monoclinic (P21/c) Hf0.5Zr0.5O2, stress-free, one quasi-random Hf16Zr16O64 cell / LDA / ε$_r$^S (static, mean): 18.5 / lowest principal static dielectric constant at constant strain: 15.0 / middle eigenvalue of the static dielectric tensor at fixed strain: 19.2 / largest principal static dielectric constant at fixed strain: 21.2
reaction Ru(PhEt)(chd)* + O* → Ru(cyclo[C(CHCH3)CHCHCHCHCH])(chd)* + OH* on Ru(0001), PhEt: ethylbenzene, chd: 1,3-cyclohexadiene / harmonic transition-state theory on r2SCAN+rVV10//rev-vdW-DF2 (remark: the same calculation in rev-vdW-DF2 missed its lab check on barriers) / log10 of the forward rate constant in s⁻¹ at 200 °C, per site at unit coverages: -1.5 / log10 of the forward rate constant in s⁻¹ at 300 °C, per site at unit coverages: 1.1 / log10 of the forward rate constant in s⁻¹ at 400 °C, per site at unit coverages: 2.9 / log10(k$_{rev}$/s⁻¹) at 300 °C, per site at unit coverages: -18.0
wurtzite AlN containing 33.3 at.% gadolinium relative to total cations, (0001) film with ε$_{xx}$ = ε$_{yy}$ = -3% in the film plane, one Al$_{32}$Gd$_{16}$N$_{48}$ SQS supercell, all dipoles reversed together via the layered hexagonal structure / HSE06 on r2SCAN+rVV10 geometries (remark: not checked against measurements) / polarization reversal barrier: 452.9 meV per formula unit
Al-terminated θ-CuAl2(110) under a thin melt-quenched Ta layer, layer of 26 atoms per nm², mean of 2 samples, cut with its top layer 1.35 Å above the next (Al) layer, termination variant 1, 163 Å² surface cell / LAK + Boltzmann transport (remark: the same calculation in r2SCAN missed its lab check on pure metals; a learned potential made the layer; so thin a layer can crystallize, which makes the result depend on the cell) / surface diffuseness 1 − p (0 = fully specular): 0.925 / resistivity size-effect coefficient per surface, Δρ × t, thick-film limit, average over current directions: 12.43 μΩ cm nm / resistivity size-effect coefficient per surface, Δρ × t, thick-film limit, transport along [001]: 11.16 μΩ cm nm / resistivity size-effect coefficient per surface, Δρ × t, thick-film limit, transport along [1$\bar{1}$0]: 13.70 μΩ cm nm
monoclinic hafnia [P2$_1$/c], B interstitial (B$_{\mathrm{i}}$), overall spin moment 1 μB when the defect charge is 0, 0 μB when it is -1 / DD-r2SCAN (remark: one charge is never the lowest (negative U); such values missed their lab check) / relaxation energy in charge state 0, from the equilibrium geometry of charge state -1: 1.57 eV / relaxation energy in charge state -1, from the equilibrium geometry of charge state 0: 1.26 eV
polar Pca2₁ phase of ZrO$_2$ with 6.25 cat.% Y and 6.25 cat.% Ta, (001) film, +2% biaxial strain, Zr$_{28}$Y$_2$Ta$_2$O$_{64}$ SQS cell, homogeneous polarization switching via Pbcm with O crossing the cation planes / HSE06 on r2SCAN+rVV10 geometries / theoretical band gap E$_g$ (at the transition state): 4.96 eV
amorphous InGaZnO4 of low density (5.24 g/cm³), O atom (bonded to 1 In and 2 Ga; 3.16 Å from the defect) at an O vacancy (charge 0; the missing O was bonded to 2 In and 2 Zn; nearest metals In at 1.7 Å, Zn at 1.9 Å, In at 2.1 Å, Zn at 2.1 Å and Ga at 3.4 Å) / r²SCAN (remark: such values missed their lab check; a learned potential made the glass) / ¹⁷O quadrupolar coupling constant C_Q: 4.90 MHz / η$_Q$: 0.40
α-SnO [P4/nmm], La on Sn's site / r2SCAN+rVV10 / minimum La–O interatomic distance in charge state +1: 2.34 Å / lanthanum displacement from the lattice site in the +1 charge state: 0.06 Å